First-principles data

r²SCAN on r²SCAN+rVV10 geometries predicts that a surface Hf atom (bonded to 5 O and F, and to N of the adsorbate; 3.3 Å below the adsorbate-free surface's top heavy atom) beside intact adsorbed SiMe3(NMe2) on amorphous HfO2 surface with F at an areal density of 6.7 atoms/nm² (areal coverage of 0.84 per square nanometer) (remark: one small patch, and a learned potential made the glass; the surface is metastable, as it has a lower form) has a Q_Bader of Hf (ground state) of 2.64 e and a Q_Bader of Hf (final state, incl. core-hole charge) of 2.77 e.